Simulation summary

Co3Pd2 (P3m1) by MACE-MPA-0 (machine-learned potential) -> shear modulus (VRH average) 74.01 GPa, E_VRH 194.8 GPa, elastic constant C11 289.2 GPa, elastic constant C12 139.9 GPa, elastic constant C13 102.1 GPa, elastic constant C33 323.8 GPa
W3RuIr2 (P4/mmm, #123) by PET-OMat-S (machine-learned potential) -> shear modulus (VRH average) 161.5 GPa, E_VRH 414.3 GPa, elastic constant C11 605.2 GPa, elastic constant C12 110.0 GPa, elastic constant C13 229.8 GPa, elastic constant C33 509.6 GPa
ZrMn6AlIn3Sn2 (P-6m2, #187) by PET-OMat-S (machine-learned potential) -> shear modulus (VRH average) 54.64 GPa, E_VRH 134.4 GPa, elastic constant C11 163.4 GPa, elastic constant C12 52.85 GPa, elastic constant C13 30.25 GPa, elastic constant C33 193.9 GPa
Ba2As3P3 (Cm, #8) by PET-OMat-S (machine-learned potential) -> shear modulus (VRH average) 19.79 GPa, E_VRH 50.24 GPa, frequency of the highest optical mode at Γ in the computed cell 341.7 cm^-1, alloy formation enthalpy from the C2/m parent compounds BaP3 and BaAs3 33.17 meV/atom, ν_H 0.269, longitudinal wave velocity of the polycrystalline aggregate 3.735 km/s
BaSr3Pd4Te4 (C2, #5) by MACE-MPA-0 (machine-learned potential) -> shear modulus (VRH average) 19.66 GPa, E_VRH 51.76 GPa, frequency of the highest optical mode at Γ in the computed cell 159.6 cm^-1, alloy formation enthalpy from the I41md parent compounds BaPdTe and SrPdTe 5.040 meV/atom, ν_H 0.316, longitudinal wave velocity of the polycrystalline aggregate 3.379 km/s
NaLiRa2Ag2As4 (C222, #21) by PET-MAD-S 1.6 (machine-learned potential) -> shear modulus (VRH average) 26.82 GPa, E_VRH 67.45 GPa, frequency of the highest optical mode at Γ in the computed cell 290.7 cm^-1, alloy formation enthalpy from the I-4m2 parent compounds LiRaAgAs2 and NaRaAgAs2 -1.505 meV/atom, ν_H 0.258, longitudinal wave velocity of the polycrystalline aggregate 3.504 km/s
Li3Nb2VCo3Al3 (Cc, #9) by PET-OMat-S (machine-learned potential) -> shear modulus (VRH average) 64.70 GPa, E_VRH 164.5 GPa, frequency of the highest optical mode at Γ in the computed cell 505.2 cm^-1, ν_H 0.272, longitudinal wave velocity of the polycrystalline aggregate 6.174 km/s, transverse wave speed c_T in a polycrystalline solid 3.457 km/s
CdHg4Se2S3 (C2, #5) by Stillinger-Weber (force field) -> shear modulus (VRH average) 24.44 GPa, E_VRH 64.63 GPa, frequency of the highest optical mode at Γ in the computed cell 348.9 cm^-1, alloy formation enthalpy from the I-4 parent compounds CdHg4Se5 and CdHg4S5 2.179 meV/atom, ν_H 0.322, longitudinal wave velocity of the polycrystalline aggregate 3.548 km/s
MoW5Ir4Ni2 (Cm) by MACE-MPA-0 (machine-learned potential) -> shear modulus (VRH average) 89.93 GPa, E_VRH 246.0 GPa, frequency of the highest optical mode at Γ in the computed cell 170.8 cm^-1, alloy formation enthalpy from the P-6m2 parent compounds Mo3Ir2Ni and W3Ir2Ni -1.369 meV/atom, ν_H 0.368, longitudinal wave velocity of the polycrystalline aggregate 4.869 km/s
Fe5Co2Ni5 (C2/m, #12) by MACE-MPA-0 (machine-learned potential) -> shear modulus (VRH average) 77.59 GPa, E_VRH 202.7 GPa, frequency of the highest optical mode at Γ in the computed cell 247.9 cm^-1, ν_H 0.306, longitudinal wave velocity of the polycrystalline aggregate 5.760 km/s, transverse wave speed c_T in a polycrystalline solid 3.046 km/s
Li3Hg2In3S8 (P-4, #81) by HSE06 hybrid DFT -> shear modulus (VRH average) 18.05 GPa, E_VRH 47.63 GPa, elastic constant C11 56.31 GPa, elastic constant C12 34.81 GPa, elastic constant C13 38.47 GPa, elastic constant C33 60.74 GPa
CoNi3Cu2 (P4mm, #99) by PET-OMat-S (machine-learned potential) -> shear modulus (VRH average) 77.36 GPa, E_VRH 202.9 GPa, elastic constant C11 311.0 GPa, elastic constant C12 81.98 GPa, elastic constant C13 149.4 GPa, elastic constant C33 233.7 GPa
Sr2AlO4 (I4/mmm, #139) by MACE-MPA-0 (machine-learned potential) -> shear modulus (VRH average) 52.10 GPa, E_VRH 133.4 GPa, elastic constant C11 168.6 GPa, elastic constant C12 65.99 GPa, elastic constant C13 69.95 GPa, elastic constant C33 160.5 GPa
SnC5Si2 (I-4, #82) by SevenNet-0 (machine-learned potential) -> shear modulus (VRH average) 130.6 GPa, E_VRH 332.6 GPa, elastic constant C11 345.1 GPa, elastic constant C12 184.1 GPa, elastic constant C13 193.7 GPa, elastic constant C33 368.6 GPa
PdPt5Cu4 (P2/m, #10) by EAM (force field) -> shear modulus (VRH average) 53.23 GPa, E_VRH 145.7 GPa, frequency of the highest optical mode at Γ in the computed cell 249.2 cm^-1, alloy formation enthalpy from the R-3m parent compounds Pt3Cu2 and Pd3Cu2 -1.434 meV/atom, ν_H 0.368, longitudinal wave velocity of the polycrystalline aggregate 3.962 km/s
Zr2IrP (P21/m, #11) by PET-OMAD-S (machine-learned potential) -> shear modulus (VRH average) 66.38 GPa, E_VRH 175.3 GPa, ν_H 0.321, longitudinal wave velocity of the polycrystalline aggregate 5.132 km/s, transverse wave speed c_T in a polycrystalline solid 2.636 km/s, Debye temperature from elastic constants 337.8 K
ZnCdSn2Sb4 (I-4) by MACE-MPA-0 (machine-learned potential) -> shear modulus (VRH average) 12.95 GPa, E_VRH 35.21 GPa, frequency of the highest optical mode at Γ in the computed cell 171.8 cm^-1, alloy formation enthalpy from the I-42d parent compounds ZnSnSb2 and CdSnSb2 4.404 meV/atom, ν_H 0.359, longitudinal wave velocity of the polycrystalline aggregate 3.274 km/s
Ag2HgGeSe2Te2 (Fmm2) by PET-OMAD-S (machine-learned potential) -> shear modulus (VRH average) 11.46 GPa, E_VRH 31.81 GPa, ν_H 0.388, longitudinal wave velocity of the polycrystalline aggregate 3.095 km/s, transverse wave speed c_T in a polycrystalline solid 1.322 km/s, Debye temperature from elastic constants 145.5 K
TaNbN2 (P-3m1) by SevenNet-l3i5 (machine-learned potential) -> shear modulus (VRH average) 172.2 GPa, E_VRH 438.4 GPa, elastic constant C11 525.8 GPa, elastic constant C12 247.6 GPa, elastic constant C13 143.7 GPa, elastic constant C33 787.3 GPa
NbW3Mo2 (P4/mmm, #123) by PET-OMat-S (machine-learned potential) -> shear modulus (VRH average) 114.6 GPa, E_VRH 299.6 GPa, elastic constant C11 444.9 GPa, elastic constant C12 169.2 GPa, elastic constant C13 165.9 GPa, elastic constant C33 440.3 GPa
TiAgCuAl (P4mm) by PET-OMAD-S (machine-learned potential) -> shear modulus (VRH average) 56.24 GPa, E_VRH 145.7 GPa, elastic constant C11 175.9 GPa, elastic constant C12 88.78 GPa, elastic constant C13 94.34 GPa, elastic constant C33 163.4 GPa
Sc2Co3In (P63/mmc, #194) by PET-OMat-S (machine-learned potential) -> shear modulus (VRH average) 28.86 GPa, E_VRH 79.78 GPa, elastic constant C11 173.9 GPa, elastic constant C12 70.58 GPa, elastic constant C13 86.95 GPa, elastic constant C33 182.7 GPa
KGeF2I (P21/m) by SevenNet-0+D3(BJ) (machine-learned potential) (remark: doubtful: it relaxed to a cell whose proportions differ from the given one's by over 8%) -> shear modulus (VRH average) 7.10 GPa, E_VRH 18.38 GPa, frequency of the highest optical mode at Γ in the computed cell 502.2 cm^-1, ν_H 0.294, longitudinal wave velocity of the polycrystalline aggregate 2.648 km/s, transverse wave speed c_T in a polycrystalline solid 1.429 km/s
CaScZnGa (F-43m, #216) by PET-OMat-S (machine-learned potential) -> shear modulus (VRH average) 31.36 GPa, E_VRH 78.34 GPa, elastic constant C11 75.27 GPa, elastic constant C12 40.39 GPa, elastic constant C44 46.44 GPa, ν_H 0.249